Calculated properties

[HSE06 hybrid DFT] V_Ga–3H near the a-Al2O3/a-InGaZnO4 interface, distance from interface 1 into the amorphous InGaZnO4: 0.4 Å (remark: one site in one model): net spin moment, q = +1 = 1 μ_B, peak single-atom spin from Hirshfeld population analysis, on O, in the +1 charge state = 0.55 μ_B
[HSE06 on r²SCAN geometries] In2O3 in the amorphous phase, O atom (bonded to 4 In; 2.72 Å from the defect) at an O vacancy holding two H (charge +2; as one H on metal and a hydroxyl; the missing O was bonded to 4 In; nearest metals In at 2.1 Å, In at 2.5 Å, In at 2.8 Å, In at 2.9 Å and In at 3.5 Å) (remark: such values missed their lab check; a learned potential made the glass): C_Q(¹⁷O) = 3.04 MHz
[r2SCAN meta-GGA] amorphous In-Ga-Zn oxide (In:Ga:Zn = 5:1:6), Ga atom (bonded to 4 O; 2.68 Å from the defect) at interstitial H (charge -1; as a hydroxyl; nearest metals Zn at 2.5 Å, In at 2.6 Å, In at 2.6 Å, Ga at 2.7 Å and Zn at 2.9 Å) (remark: not checked against measurements; a learned potential made the glass; it may ionize in a larger cell; metals trap two of the electrons, and in HSE06 such forms are almost never as stable as charge +1; without the cell's charged background, about 0.2 eV higher per unit of positive charge; with the core hole its sign may differ): ΔEB(Ga 1s, initial state) with respect to the pristine-film Ga average = -0.37 eV, ΔEB(Ga 1s, initial state) with respect to the same site in the defect-free cell = -0.22 eV
[r²SCAN ΔSCF on r²SCAN+rVV10 geometries] bare InP(110) surface, C atom (bonded to 2 H, O and C) of intact adsorbed EtOH, areal coverage of 0.68 per square nanometer (remark: not checked against measurements): core-level C 1s binding-energy shift (relative to C bonded to 2 H, O and C in gaseous EtOH) = -0.55 eV, initial-state part of the C 1s shift (relative to C bonded to 2 H, O and C in gaseous EtOH) = 1.16 eV, final-state (screening) part of the C 1s shift (relative to C bonded to 2 H, O and C in gaseous EtOH) = -1.71 eV
[r2SCAN meta-GGA] NbN (space group P-6m2, hexagonal), vacancy-assisted Cu migration, Nb sublattice, paired with V_Nb, rich limits at the elemental references or the onset of spontaneous vacancy formation, other compounds not considered (remark: this method missed its lab check; diffusion in real samples may be far faster): Nb-rich activation energy for diffusion via equilibrium vacancies = 5.47 eV, N-rich activation energy for diffusion via equilibrium vacancies = 2.81 eV
[scalar-relativistic r²SCAN] isolated Ba⁰–Ta⁰ atom pair, lowest-lying state found, measured from the free-atom dissociation limit (remark: not checked against measurements; lacks spin-orbit coupling, which matters here): potential energy of interaction with the atoms 2 Å apart = 3.037 eV, potential energy of interaction with the atoms 2.2 Å apart = 0.046 eV, potential energy of interaction with the atoms 2.4 Å apart = -1.186 eV, potential energy of interaction with the atoms 2.6 Å apart = -1.699 eV
[r²SCAN+rVV10] SiHCl3 on the α-cristobalite SiO2(101) facet with 4.9 Si–CH3 moieties per nm², adsorbed as the whole molecule, 0.61 per square nanometre (remark: not checked against measurements): adsorption energy (negative if bound) = -0.32 eV
[r²SCAN + T-matrix] wurtzite AlN (space group P63mc), interstitial C, charge +2 (remark: not checked against measurements; the defect's scattering is probably a little low; a weak resonance can come from the cell's size): phonon frequency at the scattering resonance = 3.7 THz
[r2SCAN meta-GGA] interstitial N at the coincidence interface of B20 CoSi(001) with Ru(0001), area per solute 0.96 nm², surface cell ratio 5:15, relative rotation 11.6°, residual Ru strain 2.5% / -1.4% (remark: not checked against measurements; an idealized interface, with no sites tried inside the Ru; the host has moments that may be an artifact; the interface was relaxed in a higher electronic state): E_seg at the most stable site, relative to a bulk CoSi interstitial site (negative = bound) = -2.02 eV
[ωB97M-V//ωB97X-D3(BJ)] gaseous GaBr3(PMe3), name: tribromo(trimethylphosphine)gallium: Br 4p component of the MO emptied upon vertical ionization = 59 %, P 3p component of the MO emptied upon vertical ionization = 25 %, C 2p component of the MO emptied upon vertical ionization = 5 %, P 3s component of the MO emptied upon vertical ionization = 4 %, RMS radius of the orbital vacated by vertical ionization = 2.6 Å
[RPA@r²SCAN on r²SCAN+rVV10 geometries] layered hexagonal polymorph of ZnO with its layers kept planar, film constrained in plane to the (0001) net of the wurtzite phase, equibiaxial strain +1% (remark: not checked against measurements): energy relative to the wurtzite film = 222.1 meV per formula unit
[r²SCAN-D4//PBE0-D3(BJ)] gas-phase reaction Hf(NMe2)3(OiPr) → HfH(NMe2)3 + Me2CO (remark: not checked against measurements): molar enthalpy of reaction, Δ_rH_m, at 298 K = 216.8 kJ/mol